Calculated properties

* Nb₃Co₂In₃ (space group P6̄2m): PBEsol cell volume per atom 16.8 A^3/atom
* ScAgSe₂ (space group R3m), +3% uniaxial strain along [0001], other dimensions held: PBEsol energy relative to the unstrained structure 8.618 meV atom⁻¹, σ (uniaxial, tension positive) 3.897 GPa
* Y₂RuPtZn (space group Imm2): r²SCAN+rVV10 N(E) within ~0.2 eV of EF 0.490 states/eV per atom
* BeCd₅Se₂Te₄ (space group P3m1): PBEsol (remark: doubtful: the gap is so narrow that the bands may be inverted) hole conductivity effective mass (directional harmonic mean) 0.175 m0
* hexagonal TiB₂: PBEsol+DMFT maximum PM-phase persistent d-shell moment 0.000 μ_B, largest instantaneous d-shell magnetic moment 1.552 μ_B, m*/m_band 1.084
* Rb₂MnCl₄Br₂ (space group I4/mmm): r²SCAN (remark: doubtful) hole conductivity effective mass (directional harmonic mean) 1.344 m0
* LiCrSe₂ (space group R3m): HSE06 calculated energy gap 1.37 eV
* NiLi₇ (space group Fm3̄m): PET-OMat-S (machine-learned potential) bulk elastic modulus 27 GPa
* SnPb5Si2 (space group I-4): PET-OMAD-S (machine-learned potential) polycrystalline shear modulus in the Voigt-Reuss-Hill approximation 15.96 GPa, Young's modulus E in the Hill approximation 41.85 GPa, C11 51.58 GPa, C12 29.42 GPa, C13 30.28 GPa, C33 49.31 GPa
* Ni2CuAl (space group I4/mmm), -1% biaxial strain in the (001) plane: LDA cell volume per atom 10.8 A^3/atom
* Co₆Zn₃SiGe₂ (space group Cmmm): MS2 (remark: doubtful: it includes the strain energy of another functional's geometry) energy relative to the composition-weighted average of Co₂ZnSi and Co₂ZnGe in their P4/mmm forms 7.734 meV atom⁻¹
* Pb₂Cd₂S₃Se (space group R3̄m): PBEsol wavenumber of the lowest-lying optical phonon at the Brillouin zone centre (negative if imaginary) 47.46 1/cm
* Ga₄SnAs₂Se (space group I4̄2m): PBEsol polycrystalline shear modulus in the Voigt-Reuss-Hill approximation 31.95 GPa, Young's modulus E in the Hill approximation 80.73 GPa, C11 86.10 GPa, C12 43.67 GPa, C13 41.43 GPa, C33 86.35 GPa
* Au₃Zn (space group I4/mmm): PET-OMAD-S (machine-learned potential) wavenumber of the lowest-lying optical phonon at the Brillouin zone centre (negative if imaginary) 60.05 1/cm
* In₂GaAsPSb (space group Cm), +3.38% shear strain between [100] and [010]: SOGGA energy relative to the unstrained structure 2.160 meV atom⁻¹, shearing stress 0.762 GPa
* TiW (space group Pmm2): rev-vdW-DF2 (remark: doubtful: it includes the strain energy of another functional's geometry) E_form 0.05 eV/atom
* PbZnSn₂Se₄ (space group Pmmm): MACE-MPA-0 (machine-learned potential) E_form -0.43 eV/atom
* BeS (space group P4₂/mnm), +1% uniaxial strain along [001]: HSE06 calculated lowest direct bandgap 4.999 eV
* MnCoNiSn (space group F4̄3m), on the lattice of MnCoNiAl: PET-OMat-S (machine-learned potential) wavenumber of the lowest-lying optical phonon at the Brillouin zone centre (negative if imaginary) 217.5 1/cm
* Fr₂NbOF₅ (space group I4mm): PET-MAD-S 1.6 (machine-learned potential) cell volume per atom 24.0 A^3/atom
* Ni4InGe3 (space group Im-3m): r²SCAN cell volume per atom 13.3 A^3/atom
* InGa₄As₂Sb₃ (space group R3m): MS-PBEl N(E) within ~0.2 eV of EF 0.029 states/eV per atom
* CdSe (space group R3m): Stillinger-Weber (force field) (remark: without LO-TO splitting) top zone-centre optical mode 260 1/cm
* chalcopyrite ZnSnN₂: BLYP+U cell volume per atom 14.3 A^3/atom